Simulation summary

We ran optB88-vdW//r2SCAN+rVV10 on tetrakis(dimethylamido)hafnium adsorbed on a full inhibitor layer of CF3COOH (bound by CF3COOH + OH* → C2O2F3* + H2O; 3.4 per nm²), less one molecule per cell, on amorphous SiO$_2$ film surface with an areal OH density of 4.1/nm² (1.45 nm² cell) (remark: not checked against measurements; one patch of a glass that a learned potential made; the slab has a lower form) and found that its energy change on adsorption of the intact molecule (negative if bound) is -1.00 eV.